DFT results

We ran r²SCAN+rVV10 on the reaction Ge-Ge + HF → Ge-F + H-Ge of one molecule with one Ge-Ge bond in GeSe with an amorphous structure (at one 2.59 Å bond picked for a low transition state, with the attacked Ge bonded to 2 Se and 1 Ge, and the leaving Ge to 3 Se and 1 Ge at angles of 107°, 116° and 122° to the bond) (remark: a learned potential made the glass) and found that its ΔZPE of the pre-reaction complex (vs. free molecule + bare glass) is 0.05 eV, its zero-point correction to ETS, with the free gas and the empty glass as reference is 0.01 eV and its ZPVE contribution to the reaction energy ΔEr (w.r.t. the gas-phase reactant and guest-free glass) is 0.00 eV.
When the reaction Y-O + NH3 → Y-NH2 + H-O of one molecule with one Y-O bond in Y2Si2O7 with an amorphous structure (at one 2.37 Å bond picked as typical, with the attacked Y bonded to 7 O, and the leaving O to 1 Si and 2 Y at angles of 87° and 129° to the bond) is calculated with r²SCAN+rVV10 (remark: a learned potential made the glass; other bonds change too), the ΔZPE of the pre-reaction complex (vs. free molecule + bare glass) is 0.12 eV.
When the reaction Si-N + HBr → Si-Br + H-N of one molecule with one Si-N bond in Si4O5N2 with an amorphous structure (at one 1.73 Å bond picked as typical, with the attacked Si bonded to 2 O and 2 N, and the leaving N to 3 Si at angles of 107° and 129° to the bond) is calculated with r²SCAN+rVV10 (remark: a learned potential made the glass), the ΔZPE of the pre-reaction complex (vs. free molecule + bare glass) is 0.05 eV.
We ran r²SCAN+rVV10 on the reaction Si-O + H2 → Si-H + H-O of one molecule with one Si-O bond in amorphous ZrSiO4 (at one 1.64 Å bond picked as typical, with the attacked Si bonded to 4 O, and the leaving O to 2 Si at an angle of 120° to the bond) (remark: a learned potential made the glass) and found that its ΔZPE of the pre-reaction complex (vs. free molecule + bare glass) is 0.10 eV.
When the reaction Al-N + NH3 → Al-NH2 + H-N of one molecule with one Al-N bond in Al3O3N with an amorphous structure (at one 1.91 Å bond picked as typical, with the attacked Al bonded to 1 O and 3 N, and the leaving N to 4 Al at angles of 87°, 113° and 114° to the bond) is calculated with r²SCAN+rVV10 (remark: a learned potential made the glass; other bonds change too), the ΔZPE of the pre-reaction complex (vs. free molecule + bare glass) is 0.16 eV.
We ran r²SCAN+rVV10 on the reaction Si-CH3 + H2S → Si-SH + CH4 of one molecule with one Si-CH3 bond in amorphous Si40C44H60 (SiC:H, [H] = 42 at.%) (at one 1.89 Å bond picked as typical, with the attacked Si bonded to 4 C, and the leaving C to 3 H and 1 Si at angles of 111°, 111° and 112° to the bond) (remark: the glass is a bond-switching model) and found that its ΔZPE of the pre-reaction complex (vs. free molecule + bare glass) is 0.10 eV, its zero-point correction to ETS, with the free gas and the empty glass as reference is 0.08 eV and its ZPE of products minus ZPE of reactants (free gas and empty glass as reactants, by-product removed to the gas phase) is 0.07 eV.
We ran r²SCAN+rVV10 on the reaction Si-H + CH3OH → Si-OCH3 + H2 of one molecule with one Si-H bond in hydrogenated amorphous silicon, with 10% H (modelled as H12Si108) (at one 1.5 Å bond picked as typical, with the attacked Si bonded to H at 1.50, Si at 2.33, Si at 2.35 and Si at 2.48 Å, and the leaving H to 1 Si) (remark: a learned potential made the glass; some cells of the glass have a lower form) and found that its ΔZPE of the pre-reaction complex (vs. free molecule + bare glass) is 0.04 eV and its ZPE of products minus ZPE of reactants (free gas and empty glass as reactants, by-product removed to the gas phase) is -0.14 eV.
We ran r²SCAN+rVV10 on the reaction In-O + NH3 → In-NH2 + H-O of one molecule with one In-O bond in amorphous In2O3 (at one 2.24 Å bond picked as typical, with the attacked In bonded to 6 O, and the leaving O to 4 In at angles of 99°, 100° and 103° to the bond) (remark: a learned potential made the glass; other bonds change too; includes a lasting rearrangement of the glass) and found that its ΔZPE of the pre-reaction complex (vs. free molecule + bare glass) is 0.13 eV.
When the reaction Ta-O + CH3OH → Ta-OCH3 + H-O of one molecule with one Ta-O bond in amorphous Ta2O5 (at one 2.03 Å bond picked as typical, with the attacked Ta bonded to 6 O, and the leaving O to 3 Ta at angles of 130° and 135° to the bond) is calculated with r²SCAN+rVV10 (remark: a learned potential made the glass; other bonds change too), the ΔZPE of the pre-reaction complex (vs. free molecule + bare glass) is 0.16 eV.
We ran r²SCAN+rVV10 on the reaction Si-O + H2S → Si-SH + H-O of one molecule with one Si-O bond in amorphous organosilica (SiCOH) with a quarter of its siloxane linkages replaced by Si-CH2-Si (represented by Si32C16O48H32) (at one 1.63 Å bond picked for a low transition state, with the attacked Si bonded to 3 O and 1 C, and the leaving O to 2 Si at an angle of 138° to the bond) (remark: the glass is a bond-switching model) and found that its ΔZPE of the pre-reaction complex (vs. free molecule + bare glass) is 0.06 eV and its ZPVE contribution to the reaction energy ΔEr (w.r.t. the gas-phase reactant and guest-free glass) is 0.14 eV.
We ran r²SCAN+rVV10 on the reaction Si-O + H2 → Si-H + H-O of one molecule with one Si-O bond in MgSiO3 with an amorphous structure (at one 1.62 Å bond picked for a low product, with the attacked Si bonded to 4 O, and the leaving O to 1 Si and 2 Mg at angles of 91° and 170° to the bond) (remark: a learned potential made the glass; other bonds change too) and found that its ΔZPE of the pre-reaction complex (vs. free molecule + bare glass) is 0.20 eV, its zero-point correction to ETS, with the free gas and the empty glass as reference is 0.12 eV and its ZPVE contribution to the reaction energy ΔEr (w.r.t. the gas-phase reactant and guest-free glass) is 0.25 eV.
We ran r²SCAN+rVV10 on the reaction Si-O + CH3OH → Si-OCH3 + H-O of one molecule with one Si-O bond in amorphous organosilicate dielectric (SiCOH) containing one -CH3 group per silicon atom (simulated as Si22C22O33H66) (at one 1.63 Å bond picked as typical, with the attacked Si bonded to 3 O and 1 C, and the leaving O to 2 Si at an angle of 148° to the bond) (remark: the glass is a bond-switching model) and found that its ΔZPE of the pre-reaction complex (vs. free molecule + bare glass) is 0.07 eV, its zero-point correction to ETS, with the free gas and the empty glass as reference is -0.02 eV and its ZPVE contribution to the reaction energy ΔEr (w.r.t. the gas-phase reactant and guest-free glass) is 0.07 eV.